DFT results

transition-state theory on rev-vdW-DF2//r2SCAN+rVV10 run on a-Si₃N₄ with 4.3 NH₂/nm² and 4.3 NH/nm², reaction N-H* + MoCl5 → N-MoCl4* + HCl at a full inhibitor layer of benzotriazole (bound by benzotriazole + NH2* → C6H4N3* + NH3; 3.4 per nm²), 10 Pa gas pressure, 1.16 nm² cell (remark: not checked against measurements; a higher saddle may lie on the way; an unconfirmed saddle; its edge-sharing tetrahedra may be unusually reactive; one patch of a glass that a learned potential made; the slab has a lower form; with estimated vibrations) finished: log10(k/s⁻¹) from the adsorbed state at 400 °C = -8.4
transition-state theory on HSE06-D3(BJ)//r2SCAN+rVV10 run on amorphous SiO₂ with 4.1 OH per 100 Å² of surface, reaction Ru(tmm)(CO)3 → Ru(tmm)(CO)2* + CO (Ru(tmm)(CO)3 = tricarbonyl(trimethylenemethane)ruthenium) at a full inhibitor layer of 2,2,6,6-tetramethyl-3,5-heptanedione (enol) (bound by Hthd + OH* → C11H19O2* + H2O; 1.4 per nm²), less one molecule per cell,, 10 Pa gas pressure, 1.45 nm² cell (remark: not checked against measurements; from a constrained structure, not a true saddle; one patch of a glass that a learned potential made; the constraint may raise the top; the slab has a lower form; with estimated vibrations) finished: log10(k/s⁻¹) from the adsorbed state at 250 °C = -10.1
transition-state theory on ωB97M-V//r2SCAN+rVV10 run on amorphous HfO₂ with 6.7 OH per 100 Å² of surface, reaction O-[C3H9Si]* + HfCp2Me2 → O-Hf(C5H5)2Me* + [C3H9Si]Me (HfCp2Me2 = bis(cyclopentadienyl)dimethylhafnium) at a full inhibitor layer of (dimethylamino)trimethylsilane (bound by SiMe3(NMe2) + H* → SiC3H9* + C2H7N; 2.5 per nm²), 10 Pa gas pressure, 1.19 nm² cell (remark: not checked against measurements; from a constrained structure, not a true saddle; one patch of a glass that a learned potential made; with estimated vibrations) finished: log10(k/s⁻¹) from the adsorbed state at 250 °C = -24.8
transition-state theory on ωB97M-V//r2SCAN+rVV10 run on amorphous Al₂O₃ with 7.2 OH per 100 Å² of surface, reaction RuCp2 → Ru(C5H5)* + C5H5* (RuCp2 = bis(cyclopentadienyl)ruthenium), 10 Pa gas pressure, 1.11 nm² cell (remark: r2SCAN+rVV10 missed its lab check on sticking probabilities; a higher saddle may lie on the way; one patch of a glass that a learned potential made; the saddle covers only part of the step; the saddle may be that of another motion; the slab has a lower form; with estimated vibrations) finished: log10(k/s⁻¹) from the adsorbed state at 250 °C = -21.7
transition-state theory on optB88-vdW//r2SCAN+rVV10 run on hydroxylated (1̄11) surface of monoclinic ZrO₂, with 4.5 bridging OH groups per nm², reaction O-H* + Ru(EtCp)2 → O-Ru(EtCp)* + EtCpH (Ru(EtCp)2 = bis(ethylcyclopentadienyl)ruthenium) at a full inhibitor layer of butylphosphonic acid (bound by BuPO3H2 + OH* → PC4H10O3* + H2O; 4.5 per nm²), 10 Pa gas pressure, 1.33 nm² cell (remark: not checked against measurements; from a constrained structure, not a true saddle; the reference layer relaxed to a lower form; with estimated vibrations) finished: log10(k/s⁻¹) from the adsorbed state at 250 °C = -82.9
transition-state theory on optB88-vdW//r2SCAN+rVV10 run on Cu₂O(100) slab with 5.6 bridge-bonded OH per nm² (native Cu oxide model), reaction Hf(NMe2)4 → Hf(NMe2)3* + NMe2* (Hf(NMe2)4 = tetrakis(dimethylamido)hafnium) at a full inhibitor layer of acetic acid (bound by AcOH + OH* → C2H3O2* + H2O; 5.6 per nm²), 10 Pa gas pressure, 1.43 nm² cell (remark: not checked against measurements; a surface atom is drawn up, over an unknown barrier; from a constrained structure, not a true saddle; its electronic state is in doubt; with estimated vibrations) finished: log10(k/s⁻¹) from the adsorbed state at 250 °C = -8.4
transition-state theory on optB88-vdW//r2SCAN+rVV10 run on bare W(110), reaction Si2Cl6 → Si2Cl5* + Cl* at a full inhibitor layer of (dimethylamino)trimethylsilane (bound by SiMe3(NMe2) → SiC5H14N* + ½ H2; 2.0 per nm²), 1.48 nm² cell, gas at 10 Pa (remark: not checked against measurements; from a constrained structure, not a true saddle; the inhibitors move aside, over an unknown barrier; the rate leaves out the wait in a deeper state, so may be far too fast; the top may be a constrained point on the way into the layer; with estimated vibrations) finished: log10(k/s⁻¹) from the adsorbed state at 400 °C = 1.1
transition-state theory on HSE06-D3(BJ)//r2SCAN+rVV10 run on amorphous MoO₃, OH coverage 4.1 nm⁻² (native MoOx model), reaction O-H* + MoO2Br2 → O-MoOBr2(OH)*, 10 Pa gas pressure, 1.46 nm² cell (remark: r2SCAN+rVV10 missed its lab check on sticking probabilities; an upper limit; from a constrained structure, not a true saddle; one patch of a glass that a learned potential made; with estimated vibrations) finished: log10(k/s⁻¹) from the adsorbed state at 250 °C = 6.4
transition-state theory on optB88-vdW//r2SCAN+rVV10 run on Si(100)-(2×1), with one Cl on each dimer atom, reaction HfCl4 → HfCl3* + Cl* (opening one of the surface's Si-Si bonds), 1.18 nm² cell, gas at 10 Pa (remark: r2SCAN+rVV10 missed its lab check on sticking probabilities; a higher saddle may lie on the way; a lower path may exist; the saddle covers only part of the step; with estimated vibrations) finished: log10(k/s⁻¹) from the adsorbed state at 250 °C = -10.2
transition-state theory on rev-vdW-DF2//r2SCAN+rVV10 run on clean Mo(110), reaction Mo(NtBu)2(NMe2)2 → Mo(NtBu)2(NMe2)* + NMe2* (Mo(NtBu)2(NMe2)2 = bis(tert-butylimido)bis(dimethylamido)molybdenum) at a full inhibitor layer of acetic acid (bound by AcOH → C2H3O* + O* + ½ H2; 3.9 per nm²), 10 Pa gas pressure, 1.54 nm² cell (remark: not checked against measurements; from a constrained structure, not a true saddle; with estimated vibrations) finished: log10(k/s⁻¹) from the adsorbed state at 250 °C = -10.0
transition-state theory on rev-vdW-DF2//r2SCAN+rVV10 run on bare Ru(0001), reaction [C2H5O]* + Hf(NMe2)4 → NMe2* + [C2H5O]Hf(NMe2)3 (Hf(NMe2)4 = tetrakis(dimethylamido)hafnium) at a full inhibitor layer of ethanol (bound by EtOH → C2H5O* + ½ H2; 5.7 per nm²), 1.57 nm² cell, gas at 10 Pa (remark: not checked against measurements; from a constrained structure, not a true saddle; the top may be a constrained point on the way into the layer; with estimated vibrations) finished: log10(k/s⁻¹) from the adsorbed state at 250 °C = -8.6
transition-state theory on rev-vdW-DF2//r2SCAN+rVV10 run on clean Co(0001), reaction [C5H14NSi]* + CoCp2 → C5H5* + [C5H14NSi]Co(C5H5)* (CoCp2 = bis(cyclopentadienyl)cobalt) at a full inhibitor layer of (dimethylamino)trimethylsilane (bound by SiMe3(NMe2) → SiC5H14N* + ½ H2; 2.0 per nm²), less one molecule per cell,, 10 Pa gas pressure, 1.47 nm² cell (remark: not checked against measurements; from a constrained structure, not a true saddle; with estimated vibrations) finished: log10(k/s⁻¹) from the adsorbed state at 250 °C = -16.9
transition-state theory on rev-vdW-DF2//r2SCAN+rVV10 run on H-terminated Si₀.₅Ge₀.₅(100)-(2×1) (one H per dimer atom), reaction Si-H* + AsH3 → Si-AsH2* + H2, 10 Pa gas pressure, 1.22 nm² cell (remark: this method missed its lab check on sticking probabilities; one random arrangement of the alloy; with estimated vibrations) finished: log10(k/s⁻¹) from the adsorbed state at 250 °C = -5.5
transition-state theory on optB88-vdW//r2SCAN+rVV10 run on bare (100) face of TiN, reaction [C2HN3]H* + RuO4 → [C2HN3]ORuO2(OH)* at a full inhibitor layer of 1,2,4-triazole (bound by triazole → C2H2N3* + ½ H2; 5.6 per nm²), 10 Pa gas pressure, 1.78 nm² cell (remark: not checked against measurements; with estimated vibrations) finished: log10(k/s⁻¹) from the adsorbed state at 250 °C = -3.4
transition-state theory on rev-vdW-DF2//r2SCAN+rVV10 run on model native oxide of W: a-WO₃, 4.1 OH nm⁻², reaction O-[C5H13O2Si]* + Hf(NMe2)4 → O-Hf(NMe2)3* + [C5H13O2Si]NMe2 (Hf(NMe2)4 = tetrakis(dimethylamido)hafnium) at a full inhibitor layer of trimethoxy(propyl)silane (bound by Si(nPr)(OMe)3 + H* → SiC5H13O2* + CH4O; 2.0 per nm²), less one molecule per cell,, 10 Pa gas pressure, 1.46 nm² cell (remark: not checked against measurements; from a constrained structure, not a true saddle; one patch of a glass that a learned potential made; with estimated vibrations) finished: log10(k/s⁻¹) from the adsorbed state at 250 °C = -7.7
transition-state theory on HSE06-D3(BJ)//r2SCAN+rVV10 run on amorphous Ta₂O₅ with 4.7 OH per 100 Å² of surface, reaction MoCl5 → MoCl4* + Cl* at a full inhibitor layer of butanethiol (bound by BuSH + OH* → C4H9S* + H2O; 3.1 per nm²), 10 Pa gas pressure, 1.27 nm² cell (remark: not checked against measurements; an unconfirmed saddle; one patch of a glass that a learned potential made; the slab has a lower form; with estimated vibrations) finished: log10(k/s⁻¹) from the adsorbed state at 400 °C = 9.1